{"compound": "As2STi5", "space_group": "Pbam", "method": "r2SCAN+rVV10", "electronic DOS in a window of about ±0.4 eV centered on the Fermi energy [states/eV per atom]": 0.689}
{"compound": "BaCaPb (001) surface", "space_group": "Pnma", "system": "9.6 Å film", "method": "r²SCAN", "E_surf [J/m^2]": 0.56}
{"compound": "Fe5Si (10-10) surface", "space_group": "P-3m1", "system": "10.2 Å film", "method": "HSE06", "electronic DOS in a window of about ±0.2 eV centered on the Fermi energy [states/eV per atom]": 0.301, "spin polarization ratio near the Fermi energy [%]": -15.36, "largest atomic spin magnetic moment [μ_B]": 3.053}
{"compound": "Cr3VW2", "space_group": "P4/mmm", "method": "PBEsol", "electronic DOS in a window of about ±0.2 eV centered on the Fermi energy [states/eV per atom]": 0.589}
{"compound": "GeSe3Sr (001) surface", "space_group": "C2/m", "system": "9.4 Å film", "method": "r²SCAN", "electron affinity χ [eV]": 3.37}
{"compound": "AgAlS4Si", "space_group": "I-4", "system": "tin incorporated on the aluminum sublattice, 1 in 5", "method": "HLE16", "total spin moment ms of the cell [μ_B]": 0.996, "largest atomic spin magnetic moment [μ_B]": 0.214}
{"compound": "CGaTa2 MAX phase", "system": "phosphorus incorporated on the carbon sublattice, 1 in 8", "method": "PET-OMAD-S (machine-learned potential)", "ΔE_sub [eV]": 1.79}
{"compound": "CsCl-type CaPd", "space_group": "Pm-3m", "system": "neutral boron interstitial, 32-atom cell, Ca-rich", "method": "HSE06", "remark": "doubtful: it includes the strain energy of another functional's geometry", "defect formation enthalpy ΔHf [eV]": 1.78}
{"compound": "Pb4CdS5", "space_group": "I4", "system": "(110) surface, 12.9 Å film", "method": "HSE06", "E_surf [J/m^2]": 0.19}
{"compound": "Cu2HfSSe2 (001) surface", "space_group": "C2/m", "system": "19.9 Å film", "method": "r²SCAN", "electron affinity χ [eV]": 3.88}
{"compound": "BaAl2Si2", "space_group": "I4/mmm", "system": "(101) surface, 4.0 Å film", "method": "SOGGA", "work function [eV]": 4.59}
{"compound": "CaGePd2Si", "space_group": "P4/nmm", "system": "neutral palladium monovacancy (5-fold site), 30-atom cell", "method": "r²SCAN", "mean outward relaxation of the nearest neighbours around the defect [angstrom]": -0.152, "largest atomic shift in the host crystal [angstrom]": 0.238}
{"compound": "CdCsCuSe2", "space_group": "Cmme", "method": "LDA", "average volume per atom [A^3/atom]": 27.4}
{"compound": "TaCo3", "space_group": "I4/mmm", "system": "(100) surface, 7.2 Å film", "method": "PBEsol", "average nearest-neighbor distance [angstrom]": 2.474, "separation of the film's two opposite outermost atomic planes [angstrom]": 5.416, "shortest interatomic distance [angstrom]": 2.433}
{"compound": "TlAsTe2", "space_group": "R3m", "system": "(11-20) surface, 6.2 Å film", "method": "PET-OMat-S (machine-learned potential)", "E_surf [J/m^2]": 0.21}
{"compound": "AsCoV", "system": "(110) surface slab, about 8 Å thick (on the ordered crystal's own axes)", "method": "PBEsol", "a [angstrom]": 3.863, "lattice parameter b [angstrom]": 5.463, "average nearest-neighbor distance [angstrom]": 2.272, "vertical height h between the lowest and highest atoms [angstrom]": 6.093}
{"compound": "Ag2Al9Ca3", "space_group": "C2/m", "system": "mercury incorporated on the aluminum sublattice (8-fold site), 1 in 18", "method": "HSE06", "electronic DOS in a window of about ±0.4 eV centered on the Fermi energy [states/eV per atom]": 0.209}
{"compound": "CsAgCl2", "space_group": "P4/nmm", "system": "neutral Cu interstitial, 32-atom cell", "method": "WC", "remark": "doubtful", "total spin moment ms of the cell [μ_B]": 0.002, "largest atomic spin magnetic moment [μ_B]": 0.000}
{"compound": "Hg2Se5Zn3 (100) surface", "space_group": "Imm2", "system": "8.2 Å film", "method": "HSE06", "theoretical lowest direct bandgap [eV]": 2.053}
{"compound": "CoCu4Pt (10-10) surface", "space_group": "P-3m1", "system": "9.0 Å film", "method": "WC", "remark": "doubtful: it includes the strain energy of another functional's geometry", "E_surf [J/m^2]": 1.86}
{"compound": "CdS2SeZn2", "space_group": "P63mc", "system": "neutral selenium monovacancy, 48-atom cell, from the pure elements", "method": "r²SCAN", "defect formation enthalpy ΔHf [eV]": 3.63}
{"compound": "Ti3InS6", "space_group": "P-3m1", "system": "neutral Ti vacancy (site 2 of 2), 30-atom cell", "method": "rVV10", "electronic DOS in a window of about ±0.4 eV centered on the Fermi energy [states/eV per atom]": 0.316}
{"compound": "Ba2Si3Zn", "space_group": "Fmmm", "system": "neutral silicon monovacancy (site 2 of 2), 24-atom cell", "method": "PBEsol", "electronic DOS in a window of about ±0.4 eV centered on the Fermi energy [states/eV per atom]": 0.507}
{"compound": "Mg3Zr4", "space_group": "P63/m", "system": "neutral zirconium monovacancy (next to 3 Mg and 9 Zr), 28-atom cell, Zr-rich", "method": "PBEsol", "defect formation enthalpy ΔHf [eV]": 2.49}